{"formula": "Janus monolayer of SnS-type Sn2SSe with the SnS half above and the SnSe half below", "case": "optimized after seeding polar displacements", "xc": "PBEsol", "remark": "not checked against measurements", "cation effective charge over the full polar displacement [e]": 4.9}
{"formula": "2D PbGeSe2 (SnS prototype), top Ge+Se, bottom Pb+Se", "case": "optimized after seeding polar displacements", "xc": "LDA", "remark": "not checked against measurements", "cation effective charge over the full polar displacement [e]": 4.9}
{"formula": "an SnS-type monolayer of PbGeSSe (Ge and Se above, Pb and S below)", "case": "relaxed from a polar start", "xc": "r²SCAN", "remark": "not checked against measurements", "cation effective charge over the full polar displacement [e]": 4.5}